compound	symmetry	case	observed	functional	result
Fe2O3	R-3c, rhombohedral	under biaxial strain of +1.6% in the (0001) plane	-	rigid-ion Morse (force field)	strain energy E_s 6.030 meV/atom; half-trace of the in-plane stress tensor (compression negative) 6.241 GPa
FePI	Pmn2_1, orthorhombic	+1% axial strain in the [010] direction	-	PBEsol+U	calculated minimum direct energy gap 0.958 eV
Sn2NbTiO6	I4mm, tetragonal	-	-	LDA	calculated band gap 0.00 eV
GeSi11	Cm, monoclinic	under biaxial strain of +1.2% in the (001) plane	-	GFN1-xTB (tight binding)	atomic volume 22.5 Å³/atom
Sc2AlN3	Imm2, orthorhombic	in the unit cell of In2AlN3	-	PBEsol	effective mass of electrons 0.91 m₀
K4CdP2	R-3m, rhombohedral	+3% axial strain in the [0001] direction	-	LDA	strain energy E_s 3.783 meV/atom; uniaxial stress σ (positive in tension) 1.251 GPa
ordered W0.5Mo0.5N	P6_3/mmc, hexagonal	+1% axial strain in the [1-100] direction	-	SCAN	DOS near E_F (about ±0.2 eV) 0.328 states/eV per atom
Sc2ZrSiO7	Cmc2_1, orthorhombic	-	-	PBE	E_f -3.05 eV/atom
AuCuO	Cmme, orthorhombic	at 6 gigapascals	-	LDA	atomic volume 13.6 Å³/atom
SnS2	-	sheet	-	LDA	harmonic mean of the directional hole effective masses 0.437 m₀; average in-plane Young's modulus of the sheet 92.93 N/m
GeS	Fm-3m, cubic	in the unit cell of GeSe	-	PBE	mean nearest-neighbor separation 2.830 Å; average S-site bond length (6 nearest neighbors) 2.830 Å
cinnabar-type HgSe	P3221	+1% biaxial strain in the (0001) plane	-	PBE+D3(BJ)	strain energy E_s 0.579 meV/atom; half-trace of the in-plane stress tensor (compression negative) 0.371 GPa
BeZnO2	Pmn21	-1% biaxial strain in the (001) plane	-	HSE06@PBE	calculated band gap 4.11 eV
SrAl2TiO6	P4/mmm, tetragonal	-	-	PBEsol	effective mass of electrons 0.88 m₀
Hf3S4Se2	P-3m1, trigonal	-	-	PBE+D3(BJ)	c44 12.75 GPa
CdS	P6_3mc, hexagonal	-	CdS (sphalerite, F-43m): band gap = 2.4 eV	optB86b-vdW	calculated minimum direct energy gap 0.948 eV